First-principles data

Task: estimate the r2SCAN+rVV10 result for cubic Cs2MnAlC6N6 in Fm-3m.
Answer: G 27 GPa and elastic modulus (E) 72 GPa

Q: What does r²SCAN give for BaAgCuGeTe4 in P31?
A: The G is 17 GPa and the elastic modulus (E) is 43 GPa.

Q: What does r²SCAN give for tetragonal strontium silicide (SrSi2) in P42/mmc?
A: The G is 38 GPa and the elastic modulus (E) is 93 GPa.

Q: What does r²SCAN give for trigonal zirconium niobium indium carbide (ZrNb3In2C2) in P3m1?
A: The G is 99 GPa and the elastic modulus (E) is 247 GPa.

Q: What does r²SCAN give for cubic La-Cu-Zn compound LaCuZn12 in Fm-3c?
A: The G is 65 GPa and the elastic modulus (E) is 160 GPa.

Q: What does r²SCAN give for monoclinic neodymium molybdenum chromium boride (Nd3MoCr2B12) in C2/m?
A: The G is 186 GPa and the elastic modulus (E) is 423 GPa.

Task: estimate the r²SCAN result for trigonal indium aluminum fluoride (In2AlF9) in P321.
Answer: G 40 GPa and elastic modulus (E) 98 GPa

Q: What does r2SCAN+rVV10 give for rhombohedral In3SeS3 in R-3m?
A: The G is 25 GPa and the elastic modulus (E) is 66 GPa.

Q: What does r²SCAN give for rhombohedral GaZnLu2GeAsO2 in R3m?
A: The G is 54 GPa and the elastic modulus (E) is 137 GPa.

Q: What does r²SCAN give for tetragonal actinium rhodium carbide (AcRhC2) in P41?
A: The G is 58 GPa and the elastic modulus (E) is 154 GPa.

Task: estimate the GGA-PBEsol result for hexagonal indium tungsten nitride (InWN2) in P-6m2.
Answer: G 101 GPa and elastic modulus (E) 259 GPa

Task: estimate the r²SCAN result for AlB2-type ZrB2.
Answer: G 238 GPa and elastic modulus (E) 538 GPa
When it is measured, the shear modulus is 221 GPa and the Young's modulus is 500 GPa (ceramic, 298 K, hot-pressed, transverse direction, some anisotropy, pulse-echo).

Q: What does GGA-PBEsol give for trigonal CaLiPO4 in P31c?
A: The G is 36 GPa and the elastic modulus (E) is 92 GPa.

Task: estimate the r²SCAN result for Mn5Fe4Sb2Se5 in I4/mmm.
Answer: G 34 GPa and elastic modulus (E) 89 GPa

Q: What does r²SCAN give for trigonal magnesium titanium hydride (Mg2TiH6) in P-3m1?
A: The G is 29 GPa and the elastic modulus (E) is 66 GPa.

Task: estimate the r²SCAN result for rhombohedral CoAlB2O6 in R32.
Answer: G 156 GPa and elastic modulus (E) 383 GPa